Computed values

crystal	space group	system	observed	method	remark	result
NaRhS2	P-3m1	(10-10) surface, 9.3 Å film	-	WC	doubtful: the gap is so narrow that the bands may be crossed or inverted	calculated band gap 0.11 eV
tetragonal Ni1 Rh3	I4/mmm, #139	neutral Rh antisite on the Ni site, 32-atom host supercell	-	r²SCAN	-	mean outward shift of the defect site's first shell of neighbours 0.017 Å; largest shift of a host atom 0.024 Å
rhombohedral Al2 Au3	R-3m, #166	-	-	HISS	-	density of states within about 0.2 eV of the Fermi level 0.282 states/eV per atom
Cr2Al3	P4132	-	Cr0.4Al0.6 (alloy): formation enthalpy -3.6 kcal/mol	SevenNet-0 (machine-learned potential)	-	formation energy -0.17 eV/atom